With transition-state theory on HSE06-D3(BJ)//r2SCAN+rVV10, we obtain for the reaction O-H* + SiMe3Cl → O-SiMe3* + HCl (first ligand exchange) on amorphous SiO₂ with an areal OH density of 4.1 groups/nm² (1.45 nm² surface cell) (remark: r2SCAN+rVV10 missed its lab check on barriers; one patch of a glass that a learned potential made; the reference surface relaxed to a lower form) a log10 of the rate constant of crossing the barrier in s⁻¹ (from the adsorbed state, 400 °C) of 0.7.
With rev-vdW-DF2, we obtain for the reaction cymene* + O* → cyclo[C(CH(CH3)2)CHCHC(CH2)CHCH]* + OH* on Ru(0001) (cymene: p-cymene) (remark: not checked against measurements) a reaction energy (each species adsorbed separately) of 0.15 eV.
Calculations on Hf on In's site next to interstitial O in InGaZnO4 (P2/m) (Ga and Zn ordered in rows, charge +2, spin 1/2, on the In site with 6 O at a mean 2.19 Å, about Cs symmetry, nucleus: O with 1 Zn at 2.03 Å, 1 Hf at 2.17 Å and 2 In at 2.17 to 2.19 Å, 2.67 Å from the atom with the most spin, mean of 2 alike) with r2SCAN on HSE06 geometries (remark: the sign means little, as η is near 1) yield a quadrupole coupling eQVzz/h of ¹⁷O of 0.51 MHz.
With rev-vdW-DF2//r2SCAN+rVV10, we obtain for the reaction SiH2* → Si* + H2(g) (elimination from an adsorbed fragment; the group's H leaves with one of its own H atoms) bridging neighbouring atoms of two dimers in one row (Ge and Ge) on H-terminated Si(001)-(2×1) with one monolayer of Ge on top, bare only at the reaction site (2.36 nm² surface cell) (remark: not checked against measurements) an activation barrier of 1.86 eV and a reverse barrier (from the adsorbed products) of 0.88 eV.